First-principles data

| Formula | Symmetry | Method | Result |
|---|---|---|---|
| C$_{2}$CsO$_{6}$Sc | #15 | DFT-r2SCAN | principal EFG component V$_{zz}$ at the Cs site 7.15 ×10²¹ V/m²; electric field gradient asymmetry η at the cesium nucleus 0.49; magnitude of the Cs quadrupole coupling constant 0.593 MHz; highest ν$_{NQR}$(Cs) 0.124 MHz; principal EFG component V$_{zz}$ at the Sc site -2.41 ×10²¹ V/m²; electric field gradient asymmetry η at the scandium nucleus 0.19 |
| AgLaSn | #62 | DFT-r2SCAN | principal EFG component V$_{zz}$ at the Sn site 5.89 ×10²¹ V/m²; electric field gradient asymmetry η at the tin nucleus 0.97 |
| AlV$_{3}$ | #11 | DFT-r2SCAN | principal EFG component V$_{zz}$ at the Al site -1.34 ×10²¹ V/m²; electric field gradient asymmetry η at the aluminum nucleus 0.13; magnitude of the Al quadrupole coupling constant 4.76 MHz; highest ν$_{NQR}$(Al) 1.42 MHz |
| AlCdO$_{4}$Rh | #91 | DFT-r2SCAN | principal EFG component V$_{zz}$ at the Cd site 1.55 ×10²¹ V/m²; electric field gradient asymmetry η at the cadmium nucleus 0.64; principal EFG component V$_{zz}$ at the Al site -1.25 ×10²¹ V/m²; electric field gradient asymmetry η at the aluminum nucleus 0.23; magnitude of the Al quadrupole coupling constant 4.43 MHz; highest ν$_{NQR}$(Al) 1.32 MHz |